Simulation summary

compound, theory, remark, result
SrAg5(10-10)/Pr2O2S(0001) interface, r2SCAN+rVV10 with HSE06 band edges, this method failed a lab check: a barrier's change between two metals on one substrate; 4f levels left out, barrier height ΦBn 0.698 eV; barrier height ΦBp 3.18 eV
1L-PtSeTe/1L-WTeS, r2SCAN+rVV10 with HSE06 band edges, this method failed a lab check: barrier for holes, VBO (bottom layer − the top layer) -1.08 eV
LaB6(111)/Ru(0001) junction, r2SCAN+rVV10, -, work of interfacial separation 3.30 J/m2; minimum atom–atom distance between film and substrate 2.08 Å; work function of the film minus that of the substrate -1.14 eV
NiSi(001)/Ca2SiO4(100) junction, r2SCAN+rVV10, this method failed a lab check: work of separation, work of interfacial separation 1.37 J/m2
R-3m NaScO2(0001) on P42/mnm TiO2(101), r2SCAN+rVV10 with HSE06 band edges, -, VBO (film − the substrate) 2.22 eV; CBO (film − the substrate) 4.64 eV
film of Tl3Co on a-HfO2, r²SCAN, a learned potential made the glass, vacuum work function of the electrode cleaved from the insulator 3.49 eV; W_sep (unrelaxed) 0.357 J/m2
F-43m GaP(110) on I-42d ZnSiAs2(110), r2SCAN+rVV10, -, work of interfacial separation 1.93 J/m2; minimum atom–atom distance between film and substrate 2.28 Å; interface dipole 0.0281 eV
"CdCN2(01-12)/Ba4As2O(001) junction, coincidence cell 2", r2SCAN+rVV10, -, work of interfacial separation 0.874 J/m2; minimum atom–atom distance between film and substrate 2.47 Å; interface dipole 1.42 eV